When the CaCuGa(001) surface (C2/m) is calculated with the study of adsorption in HSE06 (starting from r2SCAN's structures), the energy of sulfur adsorption with the Heyd–Scuseria–Ernzerhof (HSE06) functional is -1.797 eV.
When the Ca₂MnF₆(103) surface (I4/mmm) is calculated with HSE06, as a correction to r2SCAN+U+rVV10, the ionisation energy calculated with HSE06 is 7.67 eV and the HSE06 electron affinity of the most stable surface is 1.18 eV.
When NiGeO3 (R-3) is calculated with r2SCAN+U+rVV10, the compression modulus is 221 GPa.
When the Ca₂Au₅Zn₅(111) surface (Pmmm) is calculated with r2SCAN, the E_surf is 1.04 J/m^2.
We ran r2SCAN+rVV10 on PtIn16Ga15Sb32 (I-4m2) and found that its G is 23 GPa and its E-modulus is 60 GPa.
We ran HSE06+D3 on LaBiOS₂ (P4/nmm) and found that its cell volume per atom is 21.8 Å³/atom.
We ran r2SCAN+rVV10 on the Bi₂Mg₂Te₅(0001) surface (P-3m1) (against: Si) and found that its semilocal ionisation potential IP = E_vac − E_V is 4.80 eV and its χ (semilocal DFT) is 4.06 eV.
When Nb₃WS₈ (R3m) is calculated with r2SCAN+rVV10, the cell volume per atom is 19.2 Å³/atom.
When NaLiNi₂I₂O₁₂ (P2) is calculated with r2SCAN+U+rVV10, without spin-orbit coupling, averaged at 300 K, over all directions, the average hole effective mass is 4.13 m0.
When CaPtF6 (R-3) is calculated with an optimally tuned hybrid (PBE-based, with a spin-orbit correction), the calculated direct–fundamental bandgap difference (optimally tuned hybrid functional) is 0.07 eV.
When Ba₃Pt (Cmmm) is calculated with r2SCAN, the formation enthalpy is -0.53 eV per atom.
We ran r2SCAN on Bi₁₂CuIn₃O₂₈ (C2) and found that its formation enthalpy is -1.20 eV per atom.
When interstitial S in Zr₅O₂N (C2/c) is calculated with r2SCAN (remark: with the framework broken), the E_bind (single S interstitial) is 1.74 eV.
When spinel CdRh₂O₄ is calculated with HSE06, the calculated direct gap E_g^dir is 2.77 eV.
When LaHf3N4 (R-3m) is calculated with r2SCAN, the total magnetic moment per atom is 0.00 μ_B/atom.
When Hf₂Zr₃N₄ (P-3m1) is calculated with r2SCAN, the D_calc is 9.58 g/cm3, the ΔE vs. competing phases is 38 meV/atom, the cohesive energy of the solid is 7.19 eV per atom and the DOS at E_F is 0.45 per eV per atom.